Simulation summary

We ran HSE06 ΔSCF on r2SCAN+rVV10 geometries on a surface Zn atom (bonded to 3 O; 1.5 Å below the adsorbate-free surface's top heavy atom) beside intact adsorbed Si2H6 on hydroxylated wurtzite ZnO(0001), with 5.6 bridging OH per nm² (coverage 0.92 per nm²) (remark: its lab check passed, but had no case like this; the slab has an unscreened polarization field; the slab's own field lowers the top's lines by roughly 0.2 eV against the substrate's; its calibration, in a metal, may not carry over; at best metastable, as a reacted form is lower; a bond of the surface opens) and found that its E_B(Zn 2p3/2) (adsorbate-free surface E_vac = 0, calibrated to one experimental line) is 1024.59 eV.